Simulation summary

1. amorphous SiO₂ surface with an OH density of 4.1 nm⁻², RuO4 adsorbed on a full inhibitor layer of 2,2,6,6-tetramethyl-3,5-heptanedione (enol) (bound by Hthd + OH* → C11H19O2* + H2O; 1.4 per nm²), less one molecule per cell,, 1.45 nm² supercell: optB88-vdW//r²SCAN+rVV10 (remark: not checked against measurements; one patch of a glass that a learned potential made; the slab has a lower form) molecular adsorption energy, E(surface + molecule) − E(surface) − E(molecule) -0.65 eV